{"compound": "α-cristobalite SiO2(101) surface with 4.9 single silanol groups/nm²", "system": "reaction O-Pd(acac)* + N2H4 → O-Pd(NHNH2)* + Hacac (co-reactant's ligand exchange; following O-H* + Pd(acac)2 → O-Pd(acac)* + Hacac; the grafted Pd is bonded to one O and one OH of the surface), periodic cell with a 1.63 nm² cross section", "method": "r2SCAN+rVV10", "length of the newly formed Pd–N bond in the product [angstrom]": 1.87}